First-principles data

formula & case & functional & remark & intrinsic activation energy (relative to the adsorbed reactant) [eV] & ΔE$_{TS}$ (relative to the separated reactants) [eV] & reverse activation barrier relative to the adsorbed products [eV] & effective barrier including desorption, defined as the largest rise from any state to a later state [eV] \\
\hline
α-cristobalite SiO2(101) with 4.9 F per nm² & ligand transfer F* + SnCl2 → Cl* + SnFCl, which hands Cl to a top Si atom (originally bonded to 3 O and 1 F), 1.63 nm² cell & RPBE//r2SCAN+rVV10 & r2SCAN+rVV10 missed its lab check on barriers; a lower path may exist & 1.26 & 1.43 & 0.55 & 1.43 \\